Simulation summary

Calculations on a zinc atom occupying an aluminum lattice site (next to 3 As and 1 P) in Al2Ga4P5As (P3m1) (1 in 6) with r2SCAN yield a unit-cell edge length a of 3.857 Å, a c of 19.23 Å, a doped-site bond distance d_avg, averaged over the 4 nearest neighbours of 2.395 Å and a ΔV/V (per-atom volumes) of -0.338 %.
Calculations on Ge9C (R3m) with r2SCAN yield a unit-cell edge length a of 3.883 Å and a c of 47.58 Å.
With r2SCAN, we obtain for AuPt9Nb2 (P4/mmm) a unit-cell edge length a of 3.983 Å and a c of 11.90 Å.
With PBEsol, we obtain for a cobalt atom occupying a ruthenium lattice site in RuBaO4F (C2/m) (1 in 4) a unit-cell edge length a of 10.50 Å, a lattice constant b of 8.215 Å, a c of 7.297 Å, a doped-site bond distance d_avg, averaged over the 4 nearest neighbours of 1.643 Å and a ΔV/V (per-atom volumes) of -1.726 %.
Calculations on Cu substituting for Be in Be2Zn2STe3 (P-4m2) (1 in 8) with r2SCAN yield a unit-cell edge length a of 4.017 Å, a c of 11.57 Å, a doped-site bond distance d_avg, averaged over the 4 nearest neighbours of 2.484 Å and a ΔV/V (per-atom volumes) of 0.394 %.
Calculations on a titanium atom occupying an indium lattice site in B1 InAs (1 in 16) with PBEsol yield a unit-cell edge length a of 5.631 Å and a ΔV/V (per-atom volumes) of -0.900 %.
With r2SCAN, we obtain for P substituting for S in Nb5S4 (I4/m) (1 in 12) a unit-cell edge length a of 9.660 Å, a c of 3.348 Å, a doped-site bond distance d_avg, averaged over the 6 nearest neighbours of 2.573 Å and a ΔV/V (per-atom volumes) of 0.374 %.
With r2SCAN, we obtain for Sn substituting for Pb (4-fold site) in BaPb2F5I (P4/nmm) (1 in 8) a unit-cell edge length a of 6.021 Å, a c of 10.04 Å, a doped-site bond distance d_avg, averaged over the 4 nearest neighbours of 2.237 Å and a ΔV/V (per-atom volumes) of -0.624 %.
Calculations on Nb5BaO8 (P4/m) with r2SCAN yield a unit-cell edge length a of 6.626 Å and a c of 4.118 Å.
Calculations on a palladium atom occupying a tin lattice site in alpha-PbO2-type SnO2 (Pbcn) (1 in 8) with r2SCAN yield a unit-cell edge length a of 4.698 Å, a lattice constant b of 5.718 Å, a c of 5.229 Å, a doped-site bond distance d_avg, averaged over the 6 nearest neighbours of 2.017 Å and a ΔV/V (per-atom volumes) of -1.337 %.
Calculations on a mercury atom occupying a silver lattice site in SnCdAg2S3Se (Cm) (1 in 8) with r2SCAN yield a unit-cell edge length a of 8.319 Å, a lattice constant b of 8.232 Å, a c of 7.304 Å, a doped-site bond distance d_avg, averaged over the 4 nearest neighbours of 2.614 Å and a ΔV/V (per-atom volumes) of 1.456 %.
Calculations on Sn2Ti2Sc2O (I4/mmm) with r2SCAN yield a unit-cell edge length a of 4.153 Å and a c of 14.91 Å.
Calculations on ordered In0.625Ga0.375P0.75Sb0.25 (Fmm2) with r2SCAN yield a unit-cell edge length a of 8.307 Å, a lattice constant b of 16.69 Å and a c of 11.80 Å.
With r2SCAN, we obtain for Pb substituting for In (site 2 of 4) in RhIn5 (Pmma) (1 in 20) a unit-cell edge length a of 8.841 Å, a lattice constant b of 4.206 Å, a c of 7.378 Å, an average distance from the dopant site to its nearest neighbor of 2.766 Å and a ΔV/V (per-atom volumes) of 0.804 %.
With HSE06, we obtain for ordered MgS0.2Se0.8 (Immm) a unit-cell edge length a of 3.825 Å, a lattice constant b of 5.415 Å, a c of 19.14 Å, a theoretical density of 3.933 g/cc, a mean nearest-neighbour (NN) spacing of 2.681 Å and a closest atom–atom distance of 2.629 Å.
With PBEsol, we obtain for a slab model of the (001) surface of PtNi2F8 (about 8 Å thick (on the ordered crystal's own axes)) (remark: not the ground state) a unit-cell edge length a of 6.652 Å, a lattice constant b of 9.253 Å, a mean nearest-neighbour (NN) spacing of 1.947 Å and a z_max − z_min of the atomic positions of 6.746 Å.
With r2SCAN, we obtain for ordered In0.125Ga0.625Al0.25As (R3m) a unit-cell edge length a of 4.047 Å and a c of 79.45 Å.
Calculations on a silver atom occupying a gold lattice site (site 1 of 2) in BiAu3Sr4 (I4/mmm) (1 in 15) with r2SCAN yield a unit-cell edge length a of 5.542 Å, a c of 15.49 Å, a doped-site bond distance d_avg, averaged over the 8 nearest neighbours of 3.457 Å and a ΔV/V (per-atom volumes) of 0.226 %.
Calculations on ordered Hg0.6Zn0.4S (Cm) with HSE06 yield a unit-cell edge length a of 13.43 Å, a lattice constant b of 4.026 Å, a c of 9.923 Å, a theoretical density of 6.336 g/cc, a mean nearest-neighbour (NN) spacing of 2.414 Å and a lattice parameter β (conventional cell) of 119.3 °.
Calculations on CuSr2LiO4 (P4/mmm) with r2SCAN yield a unit-cell edge length a of 5.532 Å and a c of 3.424 Å.
With r2SCAN, we obtain for Bi substituting for Sn (site 2 of 3) in Sn3GeSi6 (R3m) (1 in 12) a unit-cell edge length a of 4.126 Å, a c of 50.33 Å, a doped-site bond distance d_avg, averaged over the 4 nearest neighbours of 2.681 Å and a ΔV/V (per-atom volumes) of 0.840 %.
With r2SCAN, we obtain for Al3NPAs (P1) a unit-cell edge length a of 3.635 Å, a lattice constant b of 5.982 Å and a c of 9.714 Å.
Calculations on a sulfur atom occupying a boron lattice site in primitive tetragonal Rh4YB4 (1 in 16) with r2SCAN yield a unit-cell edge length a of 5.342 Å, a c of 7.468 Å, an average distance from the dopant site to its nearest neighbor of 1.978 Å and a ΔV/V (per-atom volumes) of 1.964 %.
With r²SCAN+D3(BJ), we obtain for As substituting for S in Hf2SSe3 (P2/m) (1 in 4) a unit-cell edge length a of 6.107 Å, a lattice constant b of 3.720 Å, a c of 12.89 Å, a doped-site bond distance d_avg, averaged over the 3 nearest neighbours of 2.642 Å and a ΔV/V (per-atom volumes) of -0.868 %.